{"formula": "trigonal MgO6Zn5", "sg": "#156", "case": "point defect Ag_Zn (site 2 of 5), 1-in-15 replacement", "xc": "MACE-MPA-0 (machine-learned potential)", "ΔE_sub [eV]": 3.24}
{"formula": "trigonal SSeSn", "sg": "#156", "case": "point defect As_S (site 3 of 3), 1-in-12 replacement", "xc": "DFT (LDA)", "remark": "doubtful: it includes the strain energy of another functional's geometry", "ΔE_sub [eV]": 1.77}
{"formula": "trigonal C3Ta2Zr", "sg": "#164", "case": "point defect Sc_Zr, 1-in-4 replacement", "xc": "vdW-DF-cx", "remark": "doubtful: it includes the strain energy of another functional's geometry", "ΔE_sub [eV]": -0.05}
{"formula": "trigonal Ba3O14P2TeZn3", "sg": "#150", "case": "point defect Bi_P, 1-in-4 replacement", "xc": "PW91", "remark": "doubtful: it includes the strain energy of another functional's geometry", "ΔE_sub [eV]": 7.89}